MnF2 (Pbcn): calculated and measured properties

### Density
| source | value | notes |
|---|---|---|
| r2SCANh | 4.04 g/cm³ | calculated |
| r2SCAN+U | 3.99 g/cm³ | calculated |
| r2SCAN+U+rVV10 | 4.04 g/cm³ | calculated |
| HSE06 hybrid DFT | 3.94 g/cm³ | calculated |
| r2SCAN+rVV10 | 4.09 g/cm³ | calculated |
| r2SCAN meta-GGA | 4.03 g/cm³ | calculated |
| measured | 3.99 g/cm³ | orthorhombic high-pressure phase (II), X-ray density, X-ray diffraction |